Calculated properties

Crystal, Case, Functional, Length of the Si–Sb bond to the leaving group [Å], Magnitude of the imaginary frequency ν‡ [cm^-1], Silicon–fluorine separation along the forming bond [Å], "∠(forming bond, bond to LG) [degrees]"
first transition state in the aqueous cleavage of the Si-Sb bond of SiF3-SbH2 (a cluster model of antimony-doped silicon) by HF, "3 further explicit waters, etchant at 1 mol/L, associative path; at this point: Si-F forms and H transfer", B3LYP-D4/C-PCM, 2.572, 160, 2.411, 78